Computed values

The (11-20) surface of WMoB4 (R3m) (6.0 Å film) was studied in GGA-PBE (remark: doubtful: it includes the strain energy of another functional's geometry), where its surface energy σ equals 3.00 J/m².